Computed values

compound	system	method	remark	ΔE vs. polar Pca21 film [meV per formula unit]
antipolar orthorhombic (Pbca) ZrO2 with Ca on 3.12% of the cation sites and compensating vacancies on 1.56% of the O sites	clamped to the polar phase's (001) plane at -1% biaxial strain, in its own lowest orientation, one quasi-random Zr31CaO63 cell	LDA	not checked against measurements	-15.0
tetragonal (P42/nmc) phase of ZrO₂ doped with Al on 6.25% of cation sites, with 1.56% of the O sites vacant for charge compensation	clamped to the polar phase's (001) plane at 0% biaxial strain, in its own lowest orientation, one quasi-random Zr30Al2O63 cell	HSE06 on r²SCAN+rVV10 geometries	the same calculation in r2SCAN+rVV10 missed its lab check	2.8
tetragonal (P42/nmc) phase of HfO₂ doped with Ba on 3.12% of cation sites, with 1.56% of the O sites vacant for charge compensation	clamped to the polar phase's (001) plane at -1% biaxial strain, in its own lowest orientation, one quasi-random Hf31BaO63 cell	LDA	the same calculation in r2SCAN+rVV10 missed its lab check; the tetragonal cell is distorted, and is tetragonal only on average	55.8
monoclinic (P21/c) Hf0.5Zr0.5O2	clamped to the polar phase's (111) plane at +1% biaxial strain, in its own lowest orientation, one quasi-random Hf16Zr16O64 cell	r²SCAN	not checked against measurements	20.4